Computed values

## InGaZnO4 (amorphous, bare surface), surface O atom (bonded to Ga and Zn; accepting an H bond from N; 0.2 Å below the adsorbate-free surface's top heavy atom) beside intact adsorbed SiMe3(NHSiMe3), adsorbate coverage of 0.86 per nm²
r²SCAN+rVV10 results
remark: one small patch, and a learned potential made the glass; a bond of the surface opens
bond length O-Ga: 1.81 Å
bond length O-Zn: 1.85 Å
hydrogen-bond length from H to its acceptor (accepted from N): 1.85 Å